[r2SCAN+rVV10] AlN:Ca,Ge (12.5 and 12.5 cat%, respectively), layered hexagonal structure with the layers fixed flat, stress-free, one quasi-random Al36Ca6Ge6N48 cell: mean net Bader charge of Al = 2.51 e, mean net Bader charge of Ge = 2.09 e, mean net Bader charge of Ca = 1.40 e, mean net Bader charge of N = -2.32 e
[RPBE ΔSCF on r2SCAN+rVV10 geometries] bare TiN(100), N atom (in C6H18HfN3; bonded to 2 C and Hf) of the adsorbed product of the step Hf(NMe2)4 → Hf(NMe2)3* + NMe2*, coverage 0.86 per nm² (remark: not checked against measurements; the program warned about the relaxation's electronic state; the product may have lower forms; the hole is probably overscreened in this small cell): binding-energy shift ΔEB of the N 1s level from that of N bound to 2 C and Hf in gaseous Hf[N(CH3)2]4 after addition of the adsorbate-free surface's work function φ = -1.15 eV
[PBE0-D3(BJ) on r2SCAN+rVV10 geometries] non-crystalline Al2SiO5, reaction Al-O + HF → Al-F + H-O of one molecule with one Al-O bond, at one 1.7 Å bond picked for a low transition state and for a low product, with the attacked Al bonded to 4 O, and the leaving O to 2 Al at an angle of 126° to the bond (remark: a learned potential made the glass): computed Γ-point band gap of the cell before the molecule is introduced = 6.47 eV
[LC-ωPBE-D3(BJ)/SMD//B3LYP-D4] the aqueous cleavage of the Si-O bond of SiH3-OSiH3 (a cluster model of hydrogen silsesquioxane) by water, 3 further explicit waters, in pure water, associative path (remark: this method missed its lab check; in ωB97M-V/SMD it lies below a neighboring minimum, so is no barrier from that side): G_rel of the 1st TS (Si–O formation with 2-fold H transfer, 25 °C, separated reactants as reference) = 83.7 kJ/mol, ΔG‡ of TS2 (Si–O scission with 2 H transfers, 25 °C) measured from the separated reactants = 82.6 kJ/mol
[HSE06 on r2SCAN+rVV10 geometries] freestanding GaN thin film with (0001) orientation and 3 cation layers derived from the wurtzite structure (P63mc), 2×2 cell, with 3 × (OH⁻ added on the positive face and H⁺ added on the negative face) per 35 Å² cell (remark: not checked against measurements; sensitive to the arrangement of H): E_vac at the face with positive polarisation charge referenced to E_vac at the face with negative polarisation charge = 2.52 eV
[DFT (r2SCAN)] defect complex of W_Ga and H near the interface of amorphous Al2O3 on amorphous InGa3Zn2O8, 0.6 Å into the amorphous InGa3Zn2O8 from interface 1 (remark: one site in one model; the passivant doesn't stay bonded at the defect; this method missed its lab check): relaxed O-H bond length, charge +4 = 0.971 Å, harmonic O–H stretching wavenumber in charge state +4 = 3678 cm⁻¹, anharmonic ν(O-H), q = +4 = 3503 cm⁻¹, harmonic O-D stretching-mode wavenumber in the +4 charge state = 2678 cm⁻¹, anharmonic stretch wavenumber of the O-D bond, charge +4 = 2584 cm⁻¹
[PBE0-D3(BJ)] gaseous TaCl4(hmds), hmds: bis(trimethylsilyl)amido: minimum Ta-Cl distance from the central atom to a ligand = 2.299 Å, longest Ta–Cl distance from central atom to ligand = 2.347 Å, Ta-N internuclear separation (center-ligand) = 1.905 Å, intrinsic atomic orbital charge on the central Ta = 1.38 e, Q_Bader of the central Ta = 2.63 e
[r2SCAN on r2SCAN+rVV10 geometries] (101)-oriented α-cristobalite SiO2 with a single-silanol surface concentration of 4.9 × 10¹⁴ cm⁻², N atom (in a molecule with no bond to the surface; bonded to 2 C; accepting an H bond from O) of intact adsorbed 1,2,4-triazole, coverage 0.61 per nm²: net Bader charge of the nitrogen atom in the ground state = -1.28 e, Bader charge on N in the core-hole state, including the charge of the hole = -1.13 e, core-hole-induced increase in the adsorbate's Bader electron count (overestimates CT) = 0.11
[DD-RSH-CAM] 3C-SiC in F-43m, Sc on C's site (remark: a charge may not be stable; this method missed its lab check): maximum stable charge state = 4 e
[scalar-relativistic CCSD(T)] two-atom system of uncharged Mo and Ba in free space, lowest electronic state found, relative to the separate atoms (remark: not checked against measurements): interaction potential at an internuclear distance of 0.35 Å = 8806.4 eV, interaction potential at an internuclear distance of 0.4 Å = 6072.5 eV, interaction potential at an internuclear distance of 0.45 Å = 4379.6 eV, interaction potential at an internuclear distance of 0.5 Å = 3252.2 eV, interaction potential at an internuclear distance of 0.6 Å = 1857.2 eV, interaction potential at an internuclear distance of 0.7 Å = 1076.5 eV
[DFT (r2SCAN)] amorphous In-Ga-Zn oxide (In:Ga:Zn = 1:3:6), In atom (bonded to 5 O; to 6 O without the defect; 2.58 Å from the defect) at interstitial H (charge +1; as a hydroxyl; nearest metals Ga at 2.3 Å, Zn at 2.5 Å, In at 2.6 Å, In at 2.9 Å and Ga at 2.9 Å) (remark: such values missed their lab check, which had only other elements; a learned potential made the glass): ¹¹⁵In quadrupolar coupling constant C_Q = 201 MHz, ηQ = 0.40
[transition-state theory on HSE06-D3(BJ)//r2SCAN+rVV10] OH-terminated a-MoO3 (4.1 OH/nm²) as a model for molybdenum native oxide, reaction [C4H9S]* + MoCl5 → Cl* + [C4H9S]MoCl4 at a full inhibitor layer of butanethiol (bound by BuSH + OH* → C4H9S* + H2O; 4.1 per nm²), 1.46 nm² cell, gas at 10 Pa (remark: not checked against measurements; a lower path may exist; from a constrained structure, not a true saddle; one patch of a glass that a learned potential made; with estimated vibrations): log₁₀ of the net reaction rate per surface site (s⁻¹) at 250 °C, side reactions ignored = -9.8, log₁₀ of the net reaction rate per surface site (s⁻¹) at 400 °C, side reactions ignored = -7.7, log₁₀ of the net reaction rate per surface site (s⁻¹) at 550 °C, side reactions ignored = -6.4
[rev-vdW-DF2//r2SCAN+rVV10] amorphous Si3N4 with 4.3 NH2 and 4.3 NH per nm², MoCl5 adsorbed on a full inhibitor layer of 2,2,6,6-tetramethyl-3,5-heptanedione (enol) (bound by Hthd + NH2* → C11H19O2* + NH3; 1.7 per nm²), 1.16 nm² cell (remark: not checked against measurements; its electronic state is in doubt; one patch of a glass that a learned potential made; the slab has a lower form): adsorption energy for molecular (undissociated) adsorption, negative if favorable = -0.70 eV
[DFT (r2SCAN)] polar orthorhombic (Pca21) ZrO2 with Sc on 6.25% of the cation sites and Ta on 6.25% of the cation sites, stress-free, one quasi-random Zr28Sc2Ta2O64 cell, single domain, axis 1 the long one and 3 along the polarization as counted from fluorite (remark: not checked against measurements): elastic stiffness coefficient c44 (Voigt notation) = 85 GPa, elastic stiffness coefficient c55 (Voigt notation) = 82 GPa, elastic stiffness coefficient c66 (Voigt notation) = 120 GPa
[BEEF-vdW on rev-vdW-DF2 geometries] clean Cu(111), ordered monolayer of the carboxylic acid C19H38O2 (R-COOH → RCOO* + ½ H2, R = octadecyl), 3.64 molecules per nm², 1 per cell (remark: not checked against measurements): per-molecule reaction energy ΔEr (from the uncoated surface and gaseous reactant, ΔEr < 0 favorable) = -1.44 eV, work function of the bare surface = 4.99 eV
[DFT-PBEsol] ZrO2 with the antipolar Pbca structure, clamped to the polar phase's (001) plane at 0% biaxial strain, in its own lowest orientation (remark: not checked against measurements): shortest pseudocubic lattice parameter = 5.025 Å, intermediate pseudocubic lattice parameter = 5.051 Å, longest cell edge in the pseudocubic setting = 5.257 Å
[ωB97M-V//r2SCAN+rVV10] amorphous TiO2 with 4.1 OH/nm², reaction C3H9Si* + H2O → C3H10OSi + H* at a full inhibitor layer of (dimethylamino)trimethylsilane (bound by SiMe3(NMe2) + H* → SiC3H9* + C2H7N; 3.4 per nm²), 1.46 nm² cell (remark: r2SCAN+rVV10 missed its lab check on layers' densities and losses; one patch of a glass that a learned potential made): activation energy Ea referenced to the adsorbed state = 1.31 eV, transition-state energy relative to the separated reactants = 0.88 eV, energy of the adsorbed products relative to the separated reactants = -0.29 eV, reaction energy from the separated reactants to the separated products = 0.75 eV, by-product desorption energy = 1.04 eV
[DFT (r2SCAN)] Al-site Cl at the symmetric tilt grain boundary with (101) boundary plane and [010] tilt axis in θ-CuAl2, most stable site, one solute atom per 0.92 nm² (remark: a lower structure of the clean boundary exists): distance between the chlorine solute and its closest aluminum neighbor = 2.38 Å, distance between the chlorine solute and its closest copper neighbor = 2.95 Å, atoms-in-molecules (AIM) charge of the Cl solute atom = -1.00 e, Voronoi volume of the Cl solute = 19.5 Å3
[HSE06-D3(BJ)//r2SCAN+rVV10] H-terminated Ge(001)-(2×1), reaction Ge2H6(g) + H* → GeH3* + GeH4(g) (exchange with a surface group; the molecule's Ge atom gives one of its own H atoms to the leaving group, and takes the surface's) at a surface Ge atom, 2.56 nm² cell (remark: not checked against measurements): Ea (relative to the adsorbed state) = 1.70 eV, transition-state energy relative to the separated reactants = 1.13 eV, reverse activation energy from the adsorbed products = 1.85 eV, overall activation energy, largest rise from any state to a later one, with desorption included = 1.70 eV
[r2SCAN-D4//ωB97X-D3(BJ)] gas-phase EI fragmentation SnOBr + e⁻ → [SnBr]⁺ + O + 2e⁻ (remark: not checked against measurements): thermochemical threshold at 0 K = 10.72 eV
[r2SCAN-D4/SMD//B3LYP-D4 with no outer waters] aqueous conversion of [Ca(H2O)9]²⁺ (tricapped trigonal prismatic, singlet) to [Ca(H2O)8]²⁺ (square antiprismatic, singlet), balanced by liquid water (remark: not checked against measurements): standard Gibbs free energy change at 25 °C = -16.7 kJ/mol
[transition-state theory on r2SCAN-D4//PBE0-D3(BJ)] gas-phase reaction Rh(hfac)(CO)2 + H2 → RhH(CO)2 + Hhfac, hfac: hexafluoroacetylacetonato (remark: not checked against measurements; the saddle lies below the separated products; oxidative addition wasn't searched): decadic logarithm of the rate per molecule (s⁻¹) at T = 200 °C with 100 Pa of the co-reactant = -7.5, decadic logarithm of the rate per molecule (s⁻¹) at T = 300 °C with 100 Pa of the co-reactant = -4.5, decadic logarithm of the rate per molecule (s⁻¹) at T = 400 °C with 100 Pa of the co-reactant = -3.1
[HSE06 (partly with r2SCAN force constants) + T-matrix and Boltzmann transport] zinc blende Ge0.5Si0.5, Fe interstitial (Fe_{i}), ordered model, neutral, 2 unpaired electrons, 1e20 defects/cm³ (remark: the same calculation in r2SCAN missed its lab check; leaves out scattering by the defect's spin or reorientation; from a small supercell, whose images affect the defect strongly; the real, disordered material conducts heat much less well): average rate of phonon scattering by defects at 0.5 THz = 0.0071 ns⁻¹, average rate of phonon scattering by defects at 1 THz = 0.13 ns⁻¹, average rate of phonon scattering by defects at 1.5 THz = 0.88 ns⁻¹, average rate of phonon scattering by defects at 2 THz = 4.2 ns⁻¹, average rate of phonon scattering by defects at 3 THz = 34 ns⁻¹, average rate of phonon scattering by defects at 4 THz = 36 ns⁻¹
[r2SCAN-D4//ωB97X-D3(BJ)] gas-phase dissociative ionization e⁻ + Zn(SiMe3)2 → Zn(SiMe3) + SiMe3⁺ + 2 e⁻ (remark: not checked against measurements): thermochemical threshold at 0 K = 8.81 eV
[RPBE on r2SCAN geometries] clean Pt(111), one impact of a neutral 4 eV Xe atom, incident at 45° from the normal, on a line that passes 1.34 Å from Pt at the top and 1.03 Å from Pt at the top, slab at 0 K, at the moment of the greatest force on the projectile (remark: not checked against measurements; one trajectory, not a mean): potential energy relative to the slab at rest and the projectile at infinity = 2.54 eV
[LDA on r2SCAN+rVV10 geometries] a free-standing (110) film of 8 cation layers cut from polar orthorhombic (Pca21) HfO2, polar axis c, bare (remark: not checked against measurements): specific surface energy (mean of both faces) = 1.87 J m⁻², relative energy ΔE referenced to monoclinic P21/c bulk = 581.8 meV per cation, bulk energy of the parent phase with respect to monoclinic P21/c bulk = 48.6 meV per cation, absolute vacuum-level difference between the two surfaces = 0.01 eV
[DFT (r2SCAN)] amorphous oxide with a metal composition of In:Ga:Zn = 1:1:4, Zn atom (bonded to 3 O; to 4 O without the defect; 2.42 Å from the defect) at interstitial H (charge -1; as a hydroxyl; nearest metals Zn at 2.4 Å, Zn at 2.6 Å, Zn at 2.6 Å, Ga at 2.7 Å and In at 2.7 Å) (remark: such values missed their lab check; a learned potential made the glass; the structure isn't a minimum in HSE06; it may ionize in a larger cell; metals trap two of the electrons, and in HSE06 such forms are almost never as stable as charge +1): C_Q (e²qQ/h) of ⁶⁷Zn = 29.0 MHz, ηQ = 0.83
[transition-state theory on rev-vdW-DF2 on r2SCAN+rVV10 geometries] SiOCN glass (H atomic fraction 11%, model stoichiometry Si40O40N18C10H14), one HF molecule (remark: not checked against measurements; the glass is a bond-switching model; for the intact gas, which may also react with the glass; uncertain by an order of magnitude or more; a real film may be far more permeable; in some cells one of the path's saddles is unconfirmed, so the barrier may be too low, or the gas only turns or shifts at the saddle): common logarithm of the infinite-dilution permeability in mol m⁻¹ s⁻¹ Pa⁻¹ at T = 200 °C (median of 5 supercells) = -13.0, common logarithm of the infinite-dilution permeability in mol m⁻¹ s⁻¹ Pa⁻¹ at T = 400 °C (median of 5 supercells) = -13.1
[transition-state theory on ωB97M-V//r2SCAN+rVV10] amorphous WO3 with 4.1 OH per nm² (a model of tungsten's native oxide), reaction O-H* + MoOCl4 → O-MoOCl3* + HCl, 1.46 nm² cell, gas at 10 Pa (remark: r2SCAN+rVV10 missed its lab check on sticking probabilities; a lower path may exist; one patch of a glass that a learned potential made; the saddle may be that of another motion): Arrhenius activation energy of the surface reaction starting from the adsorbed state at 250 °C = 0.89 eV, log10 of the rate constant from the adsorbed state in s⁻¹ at 250 °C = 4.6, log10 of the backward rate constant (s⁻¹) at 250 °C = 7.4, log10 of the probability of reaction per gas-surface collision at 250 °C = -3.6
[a collision-limit estimate on ωB97M(2)//PBE0-D3(BJ)] gas-phase reaction Sn(NEtMe)4 → Sn(NEtMe)3 + NEtMe (remark: not checked against measurements): common logarithm of an upper bound on the high-pressure-limit rate constant in s⁻¹ at 200 °C = -6.6, common logarithm of an upper bound on the high-pressure-limit rate constant in s⁻¹ at 300 °C = -1.9, common logarithm of an upper bound on the high-pressure-limit rate constant in s⁻¹ at 400 °C = 1.5
[r2SCAN+rVV10] wurtzite GaN with Zn on 8.33% of the cation sites and O on 8.33% of the anion sites, stress-free, one quasi-random Ga44Zn4N44O4 cell, uniform polarization reversal through the layered hexagonal structure: Ps = ΔP/2 along the c axis = 129.8 μC/cm2, mean distance moved by the anions relative to the cations = 1.277 Å, effective charge of an anion over its travel = -2.88 e
[DFT (LDA)] sulfur-substituted ZnO in the wurtzite structure at an anion-site concentration of 2.08%, stress-free, Zn48O47S cell (remark: not checked against measurements): longitudinal bulk acoustic wave velocity along the c axis, open circuit = 6.56 km s⁻¹